Simulation summary

trigonal ThCaI6 (P-31c, trigonal)
functional: hybrid DFT (HSE06)
calculated electronic band gap: 3.88 eV

CrTa2O6 (P21/c)
functional: r2SCAN+U
calculated min. direct gap: 0.65 eV

monoclinic Ir3TlS5 (C2/m, monoclinic)
functional: r2SCAN+rVV10
G-modulus: 35 GPa
Young modulus: 91 GPa

orthorhombic IrCaO3 (Cmcm, orthorhombic)
functional: DFT (r2SCAN)
current spin polarization along the optimal direction: 0.0 %
maximal altermagnetic spin-splitting energy: 0.00 eV
average altermagnetic spin splitting: 0.000 eV
energy by which the lowest altermagnetic ordering is favored over its best non-AM competitor: -28.2 meV per magnetic atom

cubic GeSiF8 (P-43m, cubic)
functional: r2SCAN+D4
density: 2.78 g/cm³

orthorhombic CuLuPbS3 (Cmcm, orthorhombic), gap: HSE06, wavelength: 589, thickness: 500
functional: r2SCAN+rVV10
calculated Kane energy at the minimum direct band gap: 0.76 eV

cubic AlLi3F6 (Fm-3m, cubic)
functional: PBE0
calculated electronic band gap: 9.64 eV

rhombohedral Ba2SbI (R-3m, rhombohedral)
functional: DFT (PBE)
V/N: 46.8 Å3/atom

tetragonal MnF4 (I41md, tetragonal)
functional: DFT (PBE)
density: 3.55 g/cm³
formation energy ΔE_cp relative to the most competing phases: 8 meV per atom
energy of cohesion: 3.96 eV per atom

cubic MgSiF6 (Fm-3m, cubic)
functional: hybrid DFT (HSE06)
calculated min. direct gap: 9.97 eV
density: 2.80 g/cm³

tetragonal Pt2EuH6 (P4/mmm, tetragonal)
functional: DFT (r2SCAN)
G-modulus: 40 GPa
Young modulus: 107 GPa

orthorhombic ThCs2F6 (Imm2, orthorhombic)
functional: hybrid DFT (HSE06)
calculated electronic band gap: 7.52 eV